We ran r2SCAN on wz-Zn0.67Mg0.33O with Ga and compensating vacancies on 8.33% and 4.17% of the cation lattice sites, respectively (zero external stress, single Zn26Mg16Ga4O48 SQS cell, concerted ferroelectric switching via layered hexagonal geometry) and found that its half the switched polarization along c is 74.8 μC cm⁻².